Q: What does DFT (r2SCAN) give for a complex of an O interstitial and Ti replacing Ga in monoclinic Ga2O3 (q = +1, sites: Ga (6 O at 1.94–2.07 Å) and O (3 Ga at 1.84–1.94 Å))?
A: The Q_O (Bader, single atom at r = 1.0 Å from the defect centre) is -0.62 e, the Q_O (Bader, single atom at r = 1.5 Å from the defect centre) is -0.74 e, the Bader charge on a single O atom at 2.1 Å from the defect centre, the lower of 2 distinct values there is -1.29 e, the O QTAIM charge (single atom, 2.1 Å from the defect centre, higher-valued of 2 site types there) is -1.23 e, the Q_O (Bader, single atom at r = 2.5 Å from the defect centre) is -1.25 e and the Q_O (Bader, single atom at r = 2.6 Å from the defect centre) is -1.30 e.

Q: What does DFT (r2SCAN) give for Cu replacing Mg in MgO (charge -1, atom: O with 5 Mg at 2.00 to 2.08 Å and 1 Cu at 2.23 Å, 2.2 Å from the defect)?
A: The QTAIM atomic charge of O in the ground state is -1.63 e and the change in O Bader charge relative to the perfect crystal is 0.04 e.

Q: What does DFT (r2SCAN) give for a complex of K in an interstitial position and Hf replacing Si in low quartz (SiO2) (charge state +1)?
A: The Q_O (Bader, single atom at r = 5.0 Å from the defect centre) is -1.62 e.

Q: What does DFT (r2SCAN) give for vanadium replacing La in A-type La2O3 (charge +2, atom: O with 1 V at 1.72 Å and 3 La at 2.68 to 2.95 Å, 1.7 Å from the defect)?
A: The QTAIM atomic charge of O in the ground state is -1.13 e and the change in O Bader charge relative to the perfect crystal is 0.23 e.

Task: estimate the r2SCAN on r2SCAN+rVV10 geometries result for a surface O atom (bonded to Zr, and to Ti of the adsorbate; accepting an H bond from O; 0.4 Å above the adsorbate-free surface's top heavy atom) beside the adsorbed product of the step O-H* + Ti(NMe2)4 → O-Ti(NMe2)3* + HNMe2 on hydroxylated monoclinic ZrO2(-111), with 4.5 bridging OH per nm² (coverage 0.75 per nm²) (remark: the product may have lower forms).
Answer: Q_Bader of O (ground state) -1.15 e and Bader atomic charge q(O) in the core-hole final state, hole charge counted -0.73 e

Q: What does DFT (r2SCAN) give for a complex of an O vacancy defect and Si replacing Y in C-type Y2O3 (q = +1, 6-fold coordinated Y site, host Y–O bond lengths 2.25–2.33 Å)?
A: The mean Bader charge per atom for 2 O atoms lying 4.6 Å from the defect center is -1.47 e and the Q_Y (Bader, single atom at r = 5.0 Å from the defect centre) is 2.20 e.

Q: What does DFT (r2SCAN) give for an O atom (bonded to 2 Hf at 2.06 to 2.33 Å and 3 Ti at 2.22 to 2.36 Å; 1.4 Å outside the electrode's outer plane) in a stack of amorphous HfO2 layer between (111)-oriented TiN electrodes with an additional 5.2 oxygen atoms per square nanometre (remark: one small model of the interface; the stack has a lower, rebuilt form)?
A: The topological (Bader) charge of O in the ground state is -1.43 e.

Task: estimate the DFT (r2SCAN) result for an O atom (bonded to 1 Si at 1.62 Å, 1 Al at 1.82 Å and 1 Ti at 2.23 Å; bonded to the added Al; 2.2 Å into the amorphous SiO2 from the electrode's outer plane) at Al on N's site (2.0 Å into the amorphous SiO2 from the electrode's outer plane) in a stack of amorphous SiO2 between TiN(001) electrodes with 1.7 more O per nm² (remark: one small model of the interface; atoms move off their sites).
Answer: topological (Bader) charge of O in the ground state -1.69 e and electron gain Δn at the core-hole site (bands within ~1 eV of E_F) 0.00